ordered Y2Ga0.5Sc0.5N3 (C2/m) by PET-MAD-S 1.6 (machine-learned potential) (remark: doubtful: the cell and its end members may not have kept one structure) → Y5ScN6–Ga5ScN6 mixing energy (C2/m endmembers as reference) 73.88 meV atom⁻¹
Ca3Ni8In (R3m), neutral point defect V_Ni (site 3 of 4), 36-atom supercell, referenced to the pure elements by r²SCAN → defect formation enthalpy ΔHf 1.31 eV
CaPdGe2 (Cmcm) by PET-MAD-S 1.6 (machine-learned potential) → formation energy from the elements -0.62 eV per atom
Ba5Sr4Ca4 (P-1) by HSE → density of states within about 0.4 eV of the Fermi energy 1.110 states/eV per atom
PtNb2Te6 (C2/m), sheet, 2 layers by HSE → density of states within about 0.2 eV of the Fermi energy 0.198 states/eV per atom
SrIn2N2 (P63/mmc), neutral point defect V_Sr, 40-atom supercell, referenced to the pure elements by r²SCAN (remark: doubtful) → defect formation enthalpy ΔHf 5.04 eV
ordered InP0.125As0.375Sb0.5 (Cm), point defect Ge_Sb (site 2 of 4), site fraction 1/12 by GGA-PBEsol → substitution energy E_sub 0.55 eV
Mg2Ir3Zn3 (Amm2), (010) surface plane, thickness t = 11.8 Å by SCAN+rVV10 → density of states within about 0.2 eV of the Fermi energy 0.512 states/eV per atom
Co7PdNi2 (P3m1) by AM05 → density of states within about 0.4 eV of the Fermi energy 1.017 states/eV per atom, near-EF spin polarization -60.55 %, largest on-site spin moment 1.708 μ_B
HfFeRhIn (F-43m), neutral point defect Hf_Fe, 32-atom supercell, referenced to the pure elements by GGA-PBEsol → defect formation enthalpy ΔHf 1.69 eV
CdSiSb2, (110) thin film, thickness: approx. 9 Å, indexing: ordered cell, substitution: P for outermost Sb by GGA-PBEsol → calculated bandgap energy 0.48 eV
Ta3WMn2 (P4/mmm), (110) surface plane, thickness t = 8.7 Å by SOGGA → density of states within about 0.2 eV of the Fermi energy 0.927 states/eV per atom